Calculated properties

## Ti2OsPdSb2 (space group I-42d), 189Os Mössbauer spectrum
DFT-r2SCAN results
Os isomer shift relative to a ¹⁸⁹Ir source: -0.24 mm/s
Os quadrupole interaction eQV_zz: 0.95 mm/s
osmium electric field gradient (V_zz): 1.33 ×10²¹ V/m²
EFG asymmetry parameter η at the Os site: 0.00

## SmOs4B4 (space group P4_2/n, no. 86), 189Os Mössbauer spectroscopy
DFT-r2SCAN results
Os isomer shift relative to a ¹⁸⁹Ir source: -0.16 mm/s
Os quadrupole interaction eQV_zz: 13.70 mm/s
osmium electric field gradient (V_zz): 19.2 ×10²¹ V/m²
EFG asymmetry parameter η at the Os site: 0.54

## Zr2OsSi2 (space group P4/mbm), 189Os Mössbauer spectrum
DFT-r2SCAN results
Os isomer shift relative to a ¹⁸⁹Ir source: 0.11 mm/s
Os quadrupole interaction eQV_zz: 0.11 mm/s
osmium electric field gradient (V_zz): 0.152 ×10²¹ V/m²
EFG asymmetry parameter η at the Os site: 0.00

## CsOsRhP2 (space group I-4m2, no. 119), 189Os Mössbauer spectroscopy
DFT-r2SCAN results
Os isomer shift relative to a ¹⁸⁹Ir source: 0.19 mm/s
Os quadrupole interaction eQV_zz: 12.47 mm/s
osmium electric field gradient (V_zz): 17.5 ×10²¹ V/m²
EFG asymmetry parameter η at the Os site: 0.00